Simulation summary

Task: estimate the rev-vdW-DF2//r2SCAN+rVV10 result for the reaction Hf(NMe2)4 → C8H23HfN4* + H* (by C-H scission; Hf(NMe2)4 = tetrakis(dimethylamido)hafnium) at a full inhibitor layer of methanesulfonic acid (bound by MeSO3H → CH3SO3* + ½ H2; 5.7 per nm²), less one molecule per cell, on clean Ru(0001) surface (simulation cell cross-section 1.57 nm²) (remark: not checked against measurements; the inhibitors move aside, over an unknown barrier).
Answer: transition-state energy relative to the separated reactants -0.32 eV, transition-state energy relative to the adsorbed state 0.81 eV and increase in TS energy caused by the inhibitor, relative to the uninhibited surface, each at its best site 2.51 eV

Task: estimate the r2SCAN+rVV10 result for the reaction [C4H9S]* + Hf(OiPr)4 → OiPr* + [C4H9S]Hf(OiPr)3 (Hf(OiPr)4 = tetraisopropoxohafnium) at a full inhibitor layer of butanethiol (bound by BuSH → C4H9S* + ½ H2; 6.1 per nm²), less one molecule per cell, on clean Cu(111) surface (simulation cell cross-section 1.48 nm²) (remark: not checked against measurements; a higher saddle may lie on the way; a surface atom is drawn up, over an unknown barrier; an inhibitor lifts off the surface, over an unknown barrier; from a constrained structure, not a true saddle; the true top may be higher).
Answer: transition-state energy relative to the separated reactants 2.31 eV and transition-state energy relative to the adsorbed state 3.22 eV

Task: estimate the optB88-vdW//r2SCAN+rVV10 result for the reaction N-H* + MoF6 → N-MoF5* + HF at a full inhibitor layer of acetic acid (bound by AcOH + NH2* → C2H3O2* + NH3; 4.3 per nm²), less one molecule per cell, on a-Si$_{3}$N$_{4}$ with 4.3 NH$_{2}$/nm² and 4.3 NH/nm² (simulation cell cross-section 1.16 nm²) (remark: not checked against measurements; its edge-sharing tetrahedra may be unusually reactive; one patch of a glass that a learned potential made; the slab has a lower form).
Answer: transition-state energy relative to the separated reactants 0.43 eV, transition-state energy relative to the adsorbed state 1.21 eV, increase in TS energy caused by the inhibitor, relative to the uninhibited surface, each at its best site 0.95 eV, reaction energy from the separated reactants to the adsorbed products -0.93 eV and ΔE$_{rxn}$ (separated reactants → separated products) -0.45 eV

Q: What does RPBE//r2SCAN+rVV10 give for the ligand transfer F* + BCl3 → Cl* + BFCl2, which hands Cl to a top Hf atom (originally bonded to 5 F and 3 O; already with 2 Cl in place of as many F; already 2.8 Å from its original site) on fluorinated ($\bar{1}$11)-oriented slab of monoclinic HfO$_{2}$ with 18.3 × 10¹⁴ fluorine atoms per cm² (1.31 nm^2 surface supercell) (remark: r2SCAN+rVV10 missed its lab check on barriers; a higher saddle may lie on the way; other bonds change too; the saddle covers only a later part of the step; the starting surface has a lower form; the surface is metastable, as it has a lower form)?
A: The transition-state energy relative to the separated reactants is 0.97 eV.

Task: estimate the optB88-vdW//r2SCAN+rVV10 result for the reaction Ru(tmm)(CO)3 → C7H5O3Ru* + H* (by C-H scission; Ru(tmm)(CO)3 = tricarbonyl(trimethylenemethane)ruthenium) at a full inhibitor layer of (dimethylamino)trimethylsilane (bound by SiMe3(NMe2) → SiC5H14N* + ½ H2; 2.0 per nm²), less one molecule per cell, on clean W(110) surface (simulation cell cross-section 1.48 nm²) (remark: not checked against measurements).
Answer: transition-state energy relative to the separated reactants -4.03 eV, transition-state energy relative to the adsorbed state 0.56 eV, increase in TS energy caused by the inhibitor, relative to the uninhibited surface, each at its best site 0.56 eV and reaction energy from the separated reactants to the adsorbed products -5.00 eV

Q: What does optB88-vdW//r2SCAN+rVV10 give for the reaction O-H* + Mo(NtBu)2(NMe2)2 → O-Mo(NtBu)2(NMe2)* + HNMe2 (Mo(NtBu)2(NMe2)2 = bis(tert-butylimido)bis(dimethylamido)molybdenum) at a full inhibitor layer of bis(dimethylamino)dimethylsilane (bound by SiMe2(NMe2)2 + H* → SiC4H12N* + C2H7N; 2.1 per nm²) on amorphous SiO$_{2}$ with 4.1 OH per 100 Å² of surface (simulation cell cross-section 1.45 nm²) (remark: not checked against measurements; from a constrained structure, not a true saddle; one patch of a glass that a learned potential made; the slab has a lower form)?
A: The transition-state energy relative to the separated reactants is -0.17 eV and the transition-state energy relative to the adsorbed state is 0.97 eV.

Q: What does rev-vdW-DF2//r2SCAN+rVV10 give for the reaction MoO2Cl2 → MoO2Cl* + Cl* at a full inhibitor layer of acetylacetone (enol) (bound by Hacac → C5H7O2* + ½ H2; 3.4 per nm²), less one molecule per cell, on bare TiN(100) (1.78 nm² cell) (remark: not checked against measurements; its electronic state is in doubt; the top may be a constrained point on the way into the layer)?
A: The transition-state energy relative to the separated reactants is -0.62 eV and the increase in TS energy caused by the inhibitor, relative to the uninhibited surface, each at its best site is 2.63 eV.

Task: estimate the rev-vdW-DF2 on r2SCAN+rVV10 geometries result for the reaction Si-C + H2 → Si-H + H-C of one molecule with one Si-C bond in amorphous silicon oxycarbide with 9% C and no H (modelled as Si42C10O64) (at one 1.92 Å bond picked as typical, with the attacked Si bonded to 2 O and 2 C, and the leaving C to 4 Si at angles of 100°, 110° and 113° to the bond) (remark: barely checked against measurements; the glass is a bond-switching model; other bonds change too; probably about 0.2 eV too low, to judge by coupled cluster on molecules).
Answer: relative TS energy ΔE$_{TS}$ (w.r.t. the gas-phase reactant and guest-free glass) 3.03 eV and energy barrier relative to the most stable pre-reaction complex at the bond 1.52 eV